First-principles data

With DFT-HSE06, we obtain for an O vacancy (charge +1; the missing O was bonded to 3 Ga; nearest metals Ga at 1.6 Å, Ga at 2.7 Å, Ga at 2.8 Å, Ga at 3.1 Å and Ga at 3.4 Å) in amorphous Ga-Zn-O with Ga:Zn = 5:1 (remark: not checked against measurements; a learned potential made the glass) an E_q − ½(E_(q−1) + E_(q+1)) (> 0: charge state q never stable) of 0.84 eV. With B3LYP-D4/C-PCM with no outer waters, we obtain for the uncharged aqueous species [Zn(CH2N5)2(H2O)4] (octahedral, singlet, ligand bound by 2 ring N; ligand, in any protonation state: 5-aminotetrazolate) an O–H bond length of the H with the most positive partial charge of 0.971 Å, a zero-point vibrational energy of 540.5 kJ/mol and a coordination number of zinc of 6.